Ga on Si's site next to interstitial Fe in diamond cubic Si (Fd-3m) (charge 0, spin 3/2, about C3v symmetry, nucleus: Si with 4 Si at 2.35 to 2.36 Å, 4.58 Å from the atom with the most spin, mean of 3 alike) was studied in PBEsol on HSE06 geometries (remark: the isotropic part lacks core polarization), where its isotropic ²⁹Si hyperfine parameter A_iso equals -1.73 MHz and its anisotropic ²⁹Si hyperfine constant b (A∥ = a + 2b) equals -0.48 MHz.